Within HSE06 on r2SCAN geometries, an In atom (bonded to 5 O and 1 H; to 5 O without the defect; 1.87 Å from the defect) at an O vacancy holding one H (charge -1; as H on metal; the missing O was bonded to 3 In; nearest metals In at 1.9 Å, In at 2.0 Å, In at 2.2 Å, Zn at 3.0 Å and In at 3.1 Å) in amorphous InGaZnO4 (remark: such values missed their lab check, which had only other elements; a learned potential made the glass; it may ionize in a larger cell; metals trap two of the electrons, and in HSE06 such forms are almost never as stable as charge +1) is found to have a ¹¹⁵In nuclear quadrupole coupling constant (C_Q) of -263 MHz.